First-principles data

Crystal; Symmetry; System; Theory; Remark; (+1/+2) level relative to the valence band maximum [eV]; Pressure dependence of the (+2/+1) level above EV, d(ET − EV)/dP [meV/GPa]; d(EC − ET)/dp, +2/+1 level [meV/GPa]
α-quartz SiO2; P3221; Sn on Si's site next to interstitial O, in its lowest form at each charge; HSE06 hybrid DFT; not checked against measurements; 0.62; 21; 84